Computed values

[PET-OMat-S (machine-learned potential)] intermetallic Re3Pt12Co (space group P4/mmm, No. 123): bulk modulus = 246 GPa
[HSE06+D3(BJ)] In2Ga2S3Se (space group R3m, No. 160): theoretical smallest direct gap = 1.757 eV, hole mass (harmonic mean over directions) = 0.367 m_e
[r2SCAN+D3(BJ)] SnTiSe4 (space group C2): density of states within about 0.4 eV of the Fermi level = 0.233 states/eV per atom
[PET-OMat-S+D3(BJ) (machine-learned potential)] barium gold bismuth phosphide (Ba4Au2BiP) (space group Pmmm, No. 47): volume = 32.6 Å³/atom
[DFT-HSE06] lead lanthanum telluride (PbLa3Te4) (space group Cmmm, No. 65): density of states within about 0.2 eV of the Fermi level = 0.554 states/eV per atom
[ωB97X] 1T-HfSe2 (space group P-3m1), +2.25% shear strain between [11-20] and [1-100]: theoretical band gap = 5.21 eV; vs lab value: unstrained HfSe2 (P-3m1): band gap 1.13 eV
[DFT-r2SCAN] Ba6Mo2N6O (space group R-3, No. 148): lowest optical phonon at the zone centre (negative if imaginary) = 53.32 cm⁻¹
[DFT (LDA)] Hg2Zn5S5Se2 (space group R3m, No. 160), -0.8% (0001) biaxial strain: theoretical smallest direct gap = 0.579 eV